Calculated properties

DFT-PBE gives samarium orthochromite (Imma, no. 74) (remark: 4f moments left out) a magnetic moment per atom of 0.00 Bohr magnetons per atom. DFT-HSE06 predicts that CsNaLu2O4 (R-3m) has an E_form of -2.75 eV/atom. DFT-r2SCAN gives TiOF (I41md) a mass density of 3.65 g/cm³, a formation energy ΔE_cp relative to the most competing phases of 134 meV per atom, a cohesive energy of 6.05 eV/atom and a DOS(E_F) of 0.17 per eV per atom. Measurements on TiOF (rutile, P42/mnm) find a density of 4.22 g/cm³ (X-ray density, X-ray cell). DFT-HSE06 gives sodium cuprate(III) (C2/m, no. 12) a calculated minimum direct energy gap of 2.86 eV. DFT-r2SCAN gives YAg2Si2 (I4/mmm, no. 139) an E_form of -0.42 eV/atom. DFT-r2SCAN predicts that Nb2MnCo2Ga (R-3m, no. 166) has a volume per atom of 14.0 Å^3/atom. DFT-PBE gives MnS2 (Pa-3) a largest atomic magnetic moment of 1.05 Bohr magnetons, a saturation magnetic polarisation J_s of 0.28 T, a modulus of the electron spin polarization P(E_F) of 86 % and an energy of the lowest non-ferromagnetic order relative to the ferromagnetic state of 6 meV per magnetic atom. Experiment gives MnS2 (pyrite, Pa-3) an ordered moment of 5 μB (for Mn). rev-vdW-DF2 gives CaY2Br6 (C2/m, no. 12) (remark: the crystal is unstable) a ΔE for Br(s) release of 1.81 eV per Br atom. DFT-PBE gives HfRuSi (P-62m) a magnetic moment per atom of 0.00 Bohr magnetons per atom. r2SCAN+rVV10 predicts that Na2CuBe3P3 (R3m, no. 160) has an E_form of -0.43 eV/atom. DFT-HSE06 gives CaSc2ThO6 (Pmn2_1, no. 31) a calculated minimum direct energy gap of 5.94 eV. DFT-HSE06 predicts that Co4S15 (Pm, no. 6) has a calculated VBM–CBM gap of 1.34 eV.